Within DFT (LDA), Cu5Au6 [No. 71] is found to have a density ρ of 15.62 g/cm3, an energy relative to competing phases of 42 meV atom⁻¹ and a density of states at the Fermi energy of 0.26 per eV per atom.

Within DFT-r2SCAN, BaGe5 [No. 74] is found to have a density ρ of 5.81 g/cm3, an energy relative to competing phases of 126 meV atom⁻¹, an atomization energy per atom of 3.76 eV per atom and a density of states at the Fermi energy of 0.23 per eV per atom.

Within r²SCAN+rVV10, Ag2CdSnSe2S2 [No. 5] is found to have a density ρ of 5.40 g/cm3, an energy relative to competing phases of 20 meV atom⁻¹ and an atomization energy per atom of 3.24 eV per atom.

Mg2Ag6Ga [No. 136] was studied in DFT (LDA), where its density ρ equals 8.78 g/cm3, its energy relative to competing phases equals -4 meV atom⁻¹ and its density of states at the Fermi energy equals 0.27 per eV per atom.